LAK on r2SCAN geometries predicts that a Ga atom (with a share of the trapped electrons; neighbours O at 1.90, 1.92 and 1.93 Å; nearest metal Ga at 2.42 Å; 1.56 Å from the defect) at an O vacancy with one H 2.1 Å away (charge -1; as H on metal; the missing O was bonded to 3 Ga; the metals nearest to the vacant site are Ga at 1.4 Å, Ga at 1.6 Å, Ga at 2.2 Å, Ga at 3.2 Å and Ga at 3.6 Å) in Ga2O3 in the amorphous phase (remark: such values missed their lab check; a learned potential made the glass; metals trap two of the electrons) has a quadrupole interaction constant C_Q of the ⁷¹Ga nucleus of 34.1 MHz and an asymmetry parameter of the nuclear quadrupole interaction of 0.74.

r2SCAN meta-GGA predicts that Ni on Ti's site in Ti [P63/mmc] (remark: not checked against measurements) has an E_sol(Ni) vs. bulk Ni of 0.04 eV.

PBEsol on r2SCAN geometries gives ruthenium replacing rhodium in rhodium silicide RhSi [Pnma, No. 62] (chemical-potential range limited by precipitation of the pure elements or by vacancies forming spontaneously, without other compounds as competing phases) (remark: not checked against measurements) a Ru impurity formation energy in the Rh-rich limit, referenced to bulk Ru of 0.51 eV and a Ru impurity formation energy in the Si-rich limit, referenced to bulk Ru of -1.26 eV.

r2SCAN+rVV10 predicts that the (100) surface of body-centred tetragonal (P42/mnm) AlN (in H2O at Δμ = -1.0 eV (reference: free H2O molecule at 0 K), lowest-γ termination found) (remark: not checked against measurements) has a H2O coverage of 9.2 H2O per nm².

rev-vdW-DF2//r2SCAN+rVV10 predicts that the etch step *HfF + HF(g) → *HfF-F + H (on 1 O), where F is shared with Hf (HF splitting its H-F bond; once the site has reacted with 1 HF) on m-HfO2(-111), clean surface (lateral cell area of 1.31 nm²) (remark: not checked against measurements; a higher saddle may lie on the way; the saddle covers only a later part of the step) has an energy barrier from the start of the reaction path of 0.09 eV and a transition-state energy relative to the separated reactants of -1.20 eV.

ωB97M-V//r2SCAN+rVV10 predicts that CO on the (101) surface of α-cristobalite SiO2 carrying 4.9 OCH3 groups per nm² (coverage 0.61 per nm², reacted: C2H3O (with CH3 from the surface, on O)) (remark: not checked against measurements; other products may be lower) has a ΔE_ads, reactive, from the gas phase (exothermic < 0) of -1.20 eV.

rev-vdW-DF2 on r2SCAN+rVV10 geometries predicts that the reaction Si-O + NH3 → Si-NH2 + H-O of one molecule with one Si-O bond in amorphous SiO_x (x = 1.5) in a supercell of composition Si44O66 (typical-bond average, N = 3) (remark: barely checked against measurements; the glass is a bond-switching model; probably about 0.2 eV too low, to judge by coupled cluster on molecules; at some sites it includes the molecule's move from another atom, where it may react more easily) has an E_a (from the molecule's lowest state next to the bond) of 2.18 eV.

HSE06 hybrid DFT predicts that the nitrogen-tin pair (N_{Ge}–Sn_{Ge}) in Ge-I (minimum-energy configuration at every charge state) (remark: it may have changed its form) has a strain-induced change in formation energy of the defect in charge state -1 with the Fermi level at the valence band maximum, most favourable orientation, (001) biaxial strain of -2% of -455 meV.